Calculated properties

Task: estimate the r2SCAN + transition-state theory result for interstitial H in amorphous In-Sn oxide (In:Sn = 5:1) (155-atom sample no. 1) (remark: a learned potential made the glass; not checked against measurements).
Answer: H/D diffusivity ratio, D<sub>H</sub>/D<sub>D</sub>, at 100 °C 2.4, H/D diffusivity ratio, D<sub>H</sub>/D<sub>D</sub>, at 200 °C 2.1, H/D diffusivity ratio, D<sub>H</sub>/D<sub>D</sub>, at 300 °C 1.8 and H/D diffusivity ratio, D<sub>H</sub>/D<sub>D</sub>, at 400 °C 1.7